DFT results

PET-OMat-S (machine-learned potential) gives VRuCoGa [P4mm, tetragonal] a frequency of the lowest Γ-point optical mode (negative values denote imaginary frequencies) of 151.5 cm^-1.
rVV10 gives HfTiSnS6 [Cm] a frequency of the lowest Γ-point optical mode (negative values denote imaginary frequencies) of -68.96 cm^-1.